DFT results

- ScCu3Se3 [No. 148], (0001) plane strained biaxially by -1.5%: GGA-PBEsol (remark: doubtful) electron effective mass 0.26 m_0
- YSc2InN4 [No. 139], -1.6% axial strain in the [110] direction: GGA-PBE atomic volume 12.7 A^3/atom
- ScGe2SbTe5 [No. 156], +1% axial strain in the [11-20] direction: GW (G₀W₀@PBE) (remark: doubtful: the k-points may have missed a band edge, or a crossing of bands) calculated Eg 0.55 eV
- YIn4N5 [No. 87], biaxially strained by +1.5% in the (001) plane, cell otherwise fixed: DFT-LDA electron effective mass 0.09 m_0